[AMSET without the carriers' screening of phonons (r2SCAN's bands fitted to HSE06's, with spin-orbit coupling)] TlGaTe2 (space group I4/mcm): μ_e (AMSET, 900 K) = 9 cm²/Vs, (S²σ)_max (n-type, T = 900 K, AMSET) = 13.3 μW/(cm K²), S (AMSET, n_e = 10¹⁹ cm⁻³, T = 900 K) = -431 μV/K, ZT at optimal n-type doping (T = 900 K, assumed κ_L) = 0.69, second-best-axis μ_n at 900 K computed with AMSET = 8 cm²/Vs, inverse electron lifetime due to polar phonons in the impurity-free crystal at 900 K = 343.1 per ps
[AMSET without the carriers' screening of phonons (r2SCAN's bands fitted to HSE06's, with spin-orbit coupling)] chalcopyrite magnesium silicon arsenide: μ_e (AMSET, 900 K) = 68 cm²/Vs, (S²σ)_max (n-type, T = 900 K, AMSET) = 27.6 μW/(cm K²), S (AMSET, n_e = 10¹⁹ cm⁻³, T = 900 K) = -321 μV/K, ZT at optimal n-type doping (T = 900 K, assumed κ_L) = 0.81, second-best-axis μ_n at 900 K computed with AMSET = 68 cm²/Vs, inverse electron lifetime due to polar phonons in the impurity-free crystal at 900 K = 64.0 per ps
[AMSET without the carriers' screening of phonons (r2SCAN's bands fitted to HSE06's, with spin-orbit coupling)] tetragonal Zn2TeSe (space group P-4m2): μ_e (AMSET, 900 K) = 99 cm²/Vs, (S²σ)_max (n-type, T = 900 K, AMSET) = 5.8 μW/(cm K²), S (AMSET, n_e = 10¹⁹ cm⁻³, T = 900 K) = -206 μV/K, ZT at optimal n-type doping (T = 900 K, assumed κ_L) = 0.40, second-best-axis μ_n at 900 K computed with AMSET = 97 cm²/Vs, inverse electron lifetime due to polar phonons in the impurity-free crystal at 900 K = 97.9 per ps
[AMSET without the carriers' screening of phonons (r2SCAN's bands fitted to HSE06's, with spin-orbit coupling)] tetragonal Mg5Te4S (space group I-4m2): μ_e (AMSET, 900 K) = 23 cm²/Vs, (S²σ)_max (n-type, T = 900 K, AMSET) = 2.5 μW/(cm K²), S (AMSET, n_e = 10¹⁹ cm⁻³, T = 900 K) = -261 μV/K, ZT at optimal n-type doping (T = 900 K, assumed κ_L) = 0.20, second-best-axis μ_n at 900 K computed with AMSET = 25 cm²/Vs, inverse electron lifetime due to polar phonons in the impurity-free crystal at 900 K = 213.4 per ps
[AMSET without the carriers' screening of phonons (r2SCAN's bands fitted to HSE06's, with spin-orbit coupling)] orthorhombic SnZrO4 (space group Cmmm): μ_e (AMSET, 900 K) = 11 cm²/Vs, (S²σ)_max (n-type, T = 900 K, AMSET) = 2.4 μW/(cm K²), S (AMSET, n_e = 10¹⁹ cm⁻³, T = 900 K) = -293 μV/K, ZT at optimal n-type doping (T = 900 K, assumed κ_L) = 0.18, second-best-axis μ_n at 900 K computed with AMSET = 12 cm²/Vs, inverse electron lifetime due to polar phonons in the impurity-free crystal at 900 K = 369.6 per ps
[AMSET without the carriers' screening of phonons (r2SCAN's bands fitted to HSE06's, with spin-orbit coupling)] monoclinic Cu2Ba4O7 (space group C2/m), temperature: 900, bands: hse06, carriers: electrons, doping: 19: μ_e (AMSET, 900 K) = 0.0 cm²/Vs, second-best-axis μ_n at 900 K computed with AMSET = 0.0 cm²/Vs, POP share of the total electron scattering rate at 900 K (pure crystal) = 98 %, inverse electron lifetime due to polar phonons in the impurity-free crystal at 900 K = 1543.7 per ps, AMSET carrier mobility at an n-type doping level of 10¹⁹ cm⁻³ and T = 900 K = 0.0 cm²/Vs, σ (AMSET, n_e = 10¹⁹ cm⁻³, T = 900 K) = 1 S/cm
[AMSET, without screening, in r2SCAN with spin-orbit coupling] orthorhombic AuZnCsSe2 (space group Cmme), temperature: 900, carriers: electrons, doping: 19: μ_e (AMSET, 900 K) = 6 cm²/Vs, S (AMSET, n_e = 10¹⁹ cm⁻³, T = 900 K) = -468 μV/K, (S²σ)_max (n-type, T = 900 K, AMSET) = 10.1 μW/(cm K²)
[AMSET without the carriers' screening of phonons (r2SCAN's bands fitted to HSE06's, with spin-orbit coupling)] AgScS2 (space group R3m): μ_e (AMSET, 900 K) = 6 cm²/Vs, (S²σ)_max (n-type, T = 900 K, AMSET) = 17.7 μW/(cm K²), S (AMSET, n_e = 10¹⁹ cm⁻³, T = 900 K) = -516 μV/K, ZT at optimal n-type doping (T = 900 K, assumed κ_L) = 0.92, second-best-axis μ_n at 900 K computed with AMSET = 8 cm²/Vs, inverse electron lifetime due to polar phonons in the impurity-free crystal at 900 K = 350.4 per ps
[AMSET without the carriers' screening of phonons (r2SCAN's bands fitted to HSE06's, with spin-orbit coupling)] orthorhombic Cd4TeSe3 (space group Pmm2): μ_e (AMSET, 900 K) = 109 cm²/Vs, (S²σ)_max (n-type, T = 900 K, AMSET) = 4.4 μW/(cm K²), S (AMSET, n_e = 10¹⁹ cm⁻³, T = 900 K) = -176 μV/K, ZT at optimal n-type doping (T = 900 K, assumed κ_L) = 0.32, second-best-axis μ_n at 900 K computed with AMSET = 109 cm²/Vs, inverse electron lifetime due to polar phonons in the impurity-free crystal at 900 K = 113.1 per ps
[AMSET without the carriers' screening of phonons (r2SCAN's bands fitted to HSE06's, with spin-orbit coupling)] monoclinic SnLi2S3 (space group C2/c): μ_e (AMSET, 900 K) = 2 cm²/Vs, (S²σ)_max (n-type, T = 900 K, AMSET) = 3.4 μW/(cm K²), S (AMSET, n_e = 10¹⁹ cm⁻³, T = 900 K) = -476 μV/K, ZT at optimal n-type doping (T = 900 K, assumed κ_L) = 0.27, second-best-axis μ_n at 900 K computed with AMSET = 2 cm²/Vs, inverse electron lifetime due to polar phonons in the impurity-free crystal at 900 K = 603.1 per ps
[AMSET without the carriers' screening of phonons (r2SCAN's bands fitted to HSE06's, with spin-orbit coupling)] h-yttrium indium oxide: μ_e (AMSET, 900 K) = 10 cm²/Vs, (S²σ)_max (n-type, T = 900 K, AMSET) = 2.5 μW/(cm K²), S (AMSET, n_e = 10¹⁹ cm⁻³, T = 900 K) = -303 μV/K, ZT at optimal n-type doping (T = 900 K, assumed κ_L) = 0.19, second-best-axis μ_n at 900 K computed with AMSET = 10 cm²/Vs, inverse electron lifetime due to polar phonons in the impurity-free crystal at 900 K = 396.6 per ps
[AMSET without the carriers' screening of phonons (r2SCAN's bands fitted to HSE06's, with spin-orbit coupling)] BiZrO4 (space group P-1): μ_e (AMSET, 900 K) = 2 cm²/Vs, (S²σ)_max (n-type, T = 900 K, AMSET) = 1.6 μW/(cm K²), S (AMSET, n_e = 10¹⁹ cm⁻³, T = 900 K) = -417 μV/K, ZT at optimal n-type doping (T = 900 K, assumed κ_L) = 0.14, second-best-axis μ_n at 900 K computed with AMSET = 2 cm²/Vs, inverse electron lifetime due to polar phonons in the impurity-free crystal at 900 K = 614.1 per ps
[AMSET without the carriers' screening of phonons (r2SCAN's bands fitted to HSE06's, with spin-orbit coupling)] tetragonal LaVO4 (space group I41/amd): μ_e (AMSET, 900 K) = 2 cm²/Vs, (S²σ)_max (n-type, T = 900 K, AMSET) = 2.0 μW/(cm K²), S (AMSET, n_e = 10¹⁹ cm⁻³, T = 900 K) = -441 μV/K, ZT at optimal n-type doping (T = 900 K, assumed κ_L) = 0.16, second-best-axis μ_n at 900 K computed with AMSET = 1 cm²/Vs, inverse electron lifetime due to polar phonons in the impurity-free crystal at 900 K = 843.0 per ps
[AMSET without the carriers' screening of phonons (r2SCAN's bands fitted to HSE06's, with spin-orbit coupling)] rhombohedral ScSb3Te6 (space group R-3m): μ_e (AMSET, 900 K) = 14 cm²/Vs, (S²σ)_max (n-type, T = 900 K, AMSET) = 19.7 μW/(cm K²), S (AMSET, n_e = 10¹⁹ cm⁻³, T = 900 K) = -460 μV/K, ZT at optimal n-type doping (T = 900 K, assumed κ_L) = 1.09, second-best-axis μ_n at 900 K computed with AMSET = 21 cm²/Vs, inverse electron lifetime due to polar phonons in the impurity-free crystal at 900 K = 174.0 per ps
[AMSET without the carriers' screening of phonons (r2SCAN's bands fitted to HSE06's, with spin-orbit coupling)] Ga2SbSe4 (space group P4/nnc): μ_e (AMSET, 900 K) = 1 cm²/Vs, (S²σ)_max (n-type, T = 900 K, AMSET) = 4.5 μW/(cm K²), S (AMSET, n_e = 10¹⁹ cm⁻³, T = 900 K) = -569 μV/K, ZT at optimal n-type doping (T = 900 K, assumed κ_L) = 0.34, second-best-axis μ_n at 900 K computed with AMSET = 1 cm²/Vs, inverse electron lifetime due to polar phonons in the impurity-free crystal at 900 K = 501.3 per ps
[AMSET without the carriers' screening of phonons (r2SCAN's bands fitted to HSE06's, with spin-orbit coupling)] tetragonal CdBi2O2Se2 (space group P42/nmc): μ_e (AMSET, 900 K) = 13 cm²/Vs, (S²σ)_max (n-type, T = 900 K, AMSET) = 7.7 μW/(cm K²), S (AMSET, n_e = 10¹⁹ cm⁻³, T = 900 K) = -371 μV/K, ZT at optimal n-type doping (T = 900 K, assumed κ_L) = 0.49, second-best-axis μ_n at 900 K computed with AMSET = 19 cm²/Vs, inverse electron lifetime due to polar phonons in the impurity-free crystal at 900 K = 370.1 per ps